Simulation summary

Calculations on the Mg-Sc-Ag compound Mg2ScAg (P4mm, tetragonal) with HSE yield a calculated band gap of 0.00 eV.
Calculations on the Zn-Nb-Cu compound ZnNbCu4 (F-43m, cubic) with GGA-PBEsol (remark: without LO-TO splitting) yield an ω_max(Γ) of 380 1/cm.
With PET-MAD-S 1.6 (machine-learned potential), we obtain for Au2GeSe3 (Imm2, orthorhombic) a formation energy of -0.04 eV per atom.
With HSE, we obtain for rubidium beryllium arsenide (Rb4BeAs2) (R-3m, rhombohedral) (at the lattice parameters of Cs4BeAs2) a calculated smallest direct gap of 1.126 eV.
With AM05, we obtain for copper aluminum tin selenide (CuAlSnSe4) (I-4, tetragonal) a softest optical mode frequency at q = 0 (negative if unstable) of 60.15 1/cm.
Calculations on the Mg-Sc-Cu compound MgScCu2 (Fm-3m, cubic) (+1% isotropic strain within the (111) plane) with SevenNet-l3i5 (machine-learned potential) yield a softest optical mode frequency at q = 0 (negative if unstable) of 108.5 1/cm.
With HSE, we obtain for copper vanadium oxide (CuVO3) (Cmcm, orthorhombic) an average volume per atom of 14.3 Å3/atom.
Calculations on ZrGeSb (P4/nmm, tetragonal) with mBEEF yield a density of states within about 0.4 eV of the Fermi energy of 0.335 states/eV per atom.
Calculations on the Mg-Sc-Sn compound MgSc2Sn (P4/mmm, tetragonal) with r²SCAN (remark: without LO-TO splitting) yield an ω_max(Γ) of 275 1/cm.
With r2SCAN+rVV10, we obtain for Zr3S4Te2 (P-3m1) (+1% biaxial strain in the (0001) plane) (remark: without LO-TO splitting) an ω_max(Γ) of 315 1/cm.
Calculations on NbMoSeTe3 (P3m1) (-1.5% biaxial strain in the (0001) plane) with r2SCAN+rVV10 yield a strain perpendicular to the (0001) plane of 0.650 %.
With GGA-PBEsol, we obtain for the Mn-Co-Pt compound Mn2CoPt9 (P-3m1, trigonal) (remark: not the ground state) an average volume per atom of 14.4 Å3/atom.